Computed values

Formula & Symmetry & Case & Theory & Result \\
\hline
Mg6PdSb2 & P-62m & 121Sb Mössbauer spectrum & r2SCAN & Sb Mössbauer isomer shift with respect to InSb 0.71 mm/s; nuclear quadrupole coupling constant of antimony 2.07 mm/s; antimony electric field gradient (V_zz) -4.71 ×10²¹ V/m²; quadrupole asymmetry parameter for antimony 0.00 \\
La2CrSbO7 & Imma, #74 & 121Sb Mössbauer spectroscopy & r2SCAN & Sb Mössbauer isomer shift with respect to InSb 7.64 mm/s; nuclear quadrupole coupling constant of antimony -5.09 mm/s; antimony electric field gradient (V_zz) 11.6 ×10²¹ V/m²; quadrupole asymmetry parameter for antimony 0.19 \\
Y6SbP2Te3 & C2/m & 121Sb Mössbauer spectrum & r2SCAN+rVV10 & Sb Mössbauer isomer shift with respect to InSb 1.64 mm/s; nuclear quadrupole coupling constant of antimony -1.17 mm/s; antimony electric field gradient (V_zz) 2.67 ×10²¹ V/m²; quadrupole asymmetry parameter for antimony 0.80 \\
LiPb2SbSe4 & Imma, #74 & 121Sb Mössbauer spectroscopy & r2SCAN+rVV10 & Sb Mössbauer isomer shift with respect to InSb -7.27 mm/s; nuclear quadrupole coupling constant of antimony 2.98 mm/s; antimony electric field gradient (V_zz) -6.79 ×10²¹ V/m²; quadrupole asymmetry parameter for antimony 0.08 \\
PdGaSb & P42/mmc & 121Sb Mössbauer spectrum & r2SCAN & Sb Mössbauer isomer shift with respect to InSb -1.52 mm/s; nuclear quadrupole coupling constant of antimony -2.11 mm/s; antimony electric field gradient (V_zz) 4.82 ×10²¹ V/m²; quadrupole asymmetry parameter for antimony 0.00 \\
BaCdSbH & P4/nmm & 121Sb Mössbauer spectrum & r2SCAN+rVV10 & Sb Mössbauer isomer shift with respect to InSb 0.35 mm/s; nuclear quadrupole coupling constant of antimony -1.41 mm/s; antimony electric field gradient (V_zz) 3.22 ×10²¹ V/m²; quadrupole asymmetry parameter for antimony 0.00 \\
Sc3SbO7 & Cmcm & 121Sb Mössbauer spectrum & r2SCAN & Sb Mössbauer isomer shift with respect to InSb 8.46 mm/s; nuclear quadrupole coupling constant of antimony -5.81 mm/s; antimony electric field gradient (V_zz) 13.3 ×10²¹ V/m²; quadrupole asymmetry parameter for antimony 0.30 \\
KSbCl4 & C2/c, #15 & 121Sb Mössbauer spectroscopy & r2SCAN+rVV10 & Sb Mössbauer isomer shift with respect to InSb -6.77 mm/s; nuclear quadrupole coupling constant of antimony 8.12 mm/s; antimony electric field gradient (V_zz) -18.5 ×10²¹ V/m²; quadrupole asymmetry parameter for antimony 0.21 \\
Cs3YSb2 & Ibam, #72 & 121Sb Mössbauer spectroscopy & r2SCAN+rVV10 & Sb Mössbauer isomer shift with respect to InSb 1.08 mm/s; nuclear quadrupole coupling constant of antimony -2.99 mm/s; antimony electric field gradient (V_zz) 6.81 ×10²¹ V/m²; quadrupole asymmetry parameter for antimony 0.24 \\
Pt9Zn2Sb & P4/mmm & 121Sb Mössbauer spectrum & r2SCAN & Sb Mössbauer isomer shift with respect to InSb -0.16 mm/s; nuclear quadrupole coupling constant of antimony -2.70 mm/s; antimony electric field gradient (V_zz) 6.15 ×10²¹ V/m²; quadrupole asymmetry parameter for antimony 0.00 \\
AgPbSbS3 & P21/c & 121Sb Mössbauer spectrum & r2SCAN & Sb Mössbauer isomer shift with respect to InSb -5.56 mm/s; nuclear quadrupole coupling constant of antimony 7.24 mm/s; antimony electric field gradient (V_zz) -16.5 ×10²¹ V/m²; quadrupole asymmetry parameter for antimony 0.41 \\
Ba6SbS2Cl3 & C2/m, #12 & 121Sb Mössbauer spectroscopy & r2SCAN+rVV10 & Sb Mössbauer isomer shift with respect to InSb 1.13 mm/s; nuclear quadrupole coupling constant of antimony -1.39 mm/s; antimony electric field gradient (V_zz) 3.17 ×10²¹ V/m²; quadrupole asymmetry parameter for antimony 0.12 \\
Rb2NaSbCl6 & P21/c, #14 & 121Sb Mössbauer spectroscopy & r2SCAN+rVV10 & Sb Mössbauer isomer shift with respect to InSb -10.92 mm/s; nuclear quadrupole coupling constant of antimony 0.23 mm/s; antimony electric field gradient (V_zz) -0.52 ×10²¹ V/m²; quadrupole asymmetry parameter for antimony 0.71 \\
La4SbS3 & Pmmm & 121Sb Mössbauer spectrum & r2SCAN+rVV10 & Sb Mössbauer isomer shift with respect to InSb 1.04 mm/s; nuclear quadrupole coupling constant of antimony 0.99 mm/s; antimony electric field gradient (V_zz) -2.26 ×10²¹ V/m²; quadrupole asymmetry parameter for antimony 0.08 \\
RbSrSbCl6 & P312, #149 & 121Sb Mössbauer spectroscopy & r2SCAN+rVV10 & Sb Mössbauer isomer shift with respect to InSb -10.84 mm/s; nuclear quadrupole coupling constant of antimony -0.11 mm/s; antimony electric field gradient (V_zz) 0.24 ×10²¹ V/m²; quadrupole asymmetry parameter for antimony 0.00 \\
MgAgSb & Pnma, #62 & 121Sb Mössbauer spectroscopy & r2SCAN & Sb Mössbauer isomer shift with respect to InSb 0.87 mm/s; nuclear quadrupole coupling constant of antimony -6.51 mm/s; antimony electric field gradient (V_zz) 14.8 ×10²¹ V/m²; quadrupole asymmetry parameter for antimony 0.64 \\
KZnSbSe3 & P21/m & 121Sb Mössbauer spectrum & r2SCAN+rVV10 & Sb Mössbauer isomer shift with respect to InSb -7.25 mm/s; nuclear quadrupole coupling constant of antimony 5.97 mm/s; antimony electric field gradient (V_zz) -13.6 ×10²¹ V/m²; quadrupole asymmetry parameter for antimony 0.11 \\
Sc2ZnSb & Amm2 & 121Sb Mössbauer spectrum & r2SCAN & Sb Mössbauer isomer shift with respect to InSb 1.75 mm/s; nuclear quadrupole coupling constant of antimony 3.34 mm/s; antimony electric field gradient (V_zz) -7.63 ×10²¹ V/m²; quadrupole asymmetry parameter for antimony 0.71 \\
SbAsO4 & P21/m & 121Sb Mössbauer spectrum & r2SCAN+rVV10 & Sb Mössbauer isomer shift with respect to InSb -6.24 mm/s; nuclear quadrupole coupling constant of antimony 15.25 mm/s; antimony electric field gradient (V_zz) -34.8 ×10²¹ V/m²; quadrupole asymmetry parameter for antimony 0.01 \\
La4SbP3 & Pmmm & 121Sb Mössbauer spectrum & r2SCAN+rVV10 & Sb Mössbauer isomer shift with respect to InSb 0.88 mm/s; nuclear quadrupole coupling constant of antimony 1.19 mm/s; antimony electric field gradient (V_zz) -2.72 ×10²¹ V/m²; quadrupole asymmetry parameter for antimony 0.82 \\
CdGaSbTe & R3m, #160 & 121Sb Mössbauer spectroscopy & r2SCAN+rVV10 & Sb Mössbauer isomer shift with respect to InSb 0.63 mm/s; nuclear quadrupole coupling constant of antimony 4.55 mm/s; antimony electric field gradient (V_zz) -10.4 ×10²¹ V/m²; quadrupole asymmetry parameter for antimony 0.00 \\
CaFe4Sb12 & Im-3, #204 & 121Sb Mössbauer spectroscopy & r2SCAN & Sb Mössbauer isomer shift with respect to InSb -0.67 mm/s; nuclear quadrupole coupling constant of antimony 7.90 mm/s; antimony electric field gradient (V_zz) -18.0 ×10²¹ V/m²; quadrupole asymmetry parameter for antimony 0.42 \\
Ba4CuSb3O12 & Im-3m, #229 & 121Sb Mössbauer spectroscopy & r2SCAN & Sb Mössbauer isomer shift with respect to InSb 5.56 mm/s; nuclear quadrupole coupling constant of antimony 10.71 mm/s; antimony electric field gradient (V_zz) -24.4 ×10²¹ V/m²; quadrupole asymmetry parameter for antimony 0.00 \\
GdCdTiSbO7 & Imma, #74 & 121Sb Mössbauer spectroscopy & r2SCAN & Sb Mössbauer isomer shift with respect to InSb 8.39 mm/s; nuclear quadrupole coupling constant of antimony -3.29 mm/s; antimony electric field gradient (V_zz) 7.50 ×10²¹ V/m²; quadrupole asymmetry parameter for antimony 0.56 \\
Sc2Ru5B2Sb & P4/mbm, #127 & 121Sb Mössbauer spectroscopy & r2SCAN & Sb Mössbauer isomer shift with respect to InSb 3.48 mm/s; nuclear quadrupole coupling constant of antimony -7.46 mm/s; antimony electric field gradient (V_zz) 17.0 ×10²¹ V/m²; quadrupole asymmetry parameter for antimony 0.00 \\
Ni6SbTe2 & I4mm & 121Sb Mössbauer spectrum & r2SCAN & Sb Mössbauer isomer shift with respect to InSb 3.46 mm/s; nuclear quadrupole coupling constant of antimony 1.03 mm/s; antimony electric field gradient (V_zz) -2.34 ×10²¹ V/m²; quadrupole asymmetry parameter for antimony 0.00 \\
Ti3C2Sb & P63/mmc, #194 & 121Sb Mössbauer spectroscopy & r2SCAN & Sb Mössbauer isomer shift with respect to InSb -0.19 mm/s; nuclear quadrupole coupling constant of antimony 11.67 mm/s; antimony electric field gradient (V_zz) -26.6 ×10²¹ V/m²; quadrupole asymmetry parameter for antimony 0.00 \\
Na2SbO(OH)5 & P-1, #2 & 121Sb Mössbauer spectroscopy & r2SCAN & Sb Mössbauer isomer shift with respect to InSb 8.18 mm/s; nuclear quadrupole coupling constant of antimony 4.86 mm/s; antimony electric field gradient (V_zz) -11.1 ×10²¹ V/m²; quadrupole asymmetry parameter for antimony 0.25 \\
Ca3Sb2 & P-3m1 & 121Sb Mössbauer spectrum & r2SCAN+rVV10 & Sb Mössbauer isomer shift with respect to InSb 1.46 mm/s; nuclear quadrupole coupling constant of antimony -0.56 mm/s; antimony electric field gradient (V_zz) 1.27 ×10²¹ V/m²; quadrupole asymmetry parameter for antimony 0.00 \\
KNa2Sb & Fm-3m, #225 & 121Sb Mössbauer spectroscopy & r2SCAN+rVV10 & Sb Mössbauer isomer shift with respect to InSb 1.41 mm/s; nuclear quadrupole coupling constant of antimony 0.00 mm/s \\
ZrPt5Sb & P4/mmm, #123 & 121Sb Mössbauer spectroscopy & r2SCAN & Sb Mössbauer isomer shift with respect to InSb 1.85 mm/s; nuclear quadrupole coupling constant of antimony 0.39 mm/s; antimony electric field gradient (V_zz) -0.89 ×10²¹ V/m²; quadrupole asymmetry parameter for antimony 0.00 \\
FeCuSb & P4/nmm & 121Sb Mössbauer spectrum & r2SCAN & Sb Mössbauer isomer shift with respect to InSb 0.26 mm/s; nuclear quadrupole coupling constant of antimony 4.34 mm/s; antimony electric field gradient (V_zz) -9.91 ×10²¹ V/m²; quadrupole asymmetry parameter for antimony 0.00 \\